DFT results

At the r2SCAN+rVV10 level, monoclinic (P21/c) ZrO2 with Gd on 6.25% of the cation sites and compensating vacancies on 1.56% of the O sites (clamped to the polar phase's (111) plane at +1% biaxial strain, in its own lowest orientation, one quasi-random Zr30Gd2O63 cell) shows an effective coordination number of Gd of 6.8, a mean bond length of Gd of 2.292 Å, an effective coordination number of Zr of 6.5, a mean bond length of Zr of 2.132 Å, an effective coordination number of O of 3.3 and a mean bond length of O of 2.135 Å.